Simulation summary

crystal	space group	system	method	remark	result
Nb3S4	P63/m	(0001) surface, 6.7 Å film	r2SCAN meta-GGA	-	WF 4.5 eV
GaInO₃(0001)	R3̄	4.7 Å thick film	HSE06@PBE	-	EA 3.5 eV
Cu₂SrZn₃	P6/mmm	-	PET-OMAD-S (machine-learned potential)	-	E_f -0.2 eV atom⁻¹
In₈La₃Pb	Pmmm	Cd_In (site 3 of 5), Cd doping level: 6.25%	LAK	doubtful	N(E) within ~0.4 eV of E_F 0.444 states/eV per atom